Computed values

According to LAK, TiCo4Al5 in P4/mmm, no. 123 has a theoretical bandgap of 0.0 eV.